compound	space group	case	method	remark	result
Ag2BeSiTe4	I-4	(001) facet, terminated by a half layer of AgBe, with 2 Te beneath, from the bulk band edges	r2SCAN+rVV10	-	electron affinity 4.2 eV
CuAu-ordered GaAlN2	P-4m2	point defect v_Ga	HSE06 hybrid DFT	-	transition level above valence band (-2/-3) 2.92 eV; transition level below conduction band (-2/-3) 1.25 eV
orthorhombic SRO	-	dilute limit of Ta doping	r2SCAN meta-GGA	it replaces Ru; with a chemical potential of -1.27 eV for the replaced atom	heat of solution from its element -8.41 eV
I-copper tungsten sulfide	-	point defect Nb_W	r2SCAN+rVV10 with HSE06 band edges	-	transition level above valence band (0/-1) 0.79 eV; transition level below conduction band (0/-1) 1.54 eV
Bi2OS2	Cmc21	(150) facet, terminated by a half layer of O2S2, with Bi beneath	r2SCAN meta-GGA	-	surface energy 0.4 J/m²
Ca5Sb3	P63/mcm	(10-10) surface, ending in Ca over Ca and Sb and, on the other side, ending in CaSb over Ca	r2SCAN+rVV10	-	mean surface energy 0.79 J/m²; mean tensile surface stress averaged over directions 0.7 N/m
SrAgP	P63/mmc	point defect H_i, optimal growth conditions for forming the defect	r2SCAN with HSE06 band edges	further charges may be stable	formation energy with Fermi level at valence band top (charge +1) 1.33 eV; formation energy with Fermi level at valence band top (charge -1) 1.43 eV
Sr3In2P4	Pnnm	neutral point defect v_P, Wyckoff position 4g (0.24, 0.57, 0), P-rich limit	r2SCAN+rVV10	-	unrelaxed formation energy 2.60 eV; change of net moment 1 μB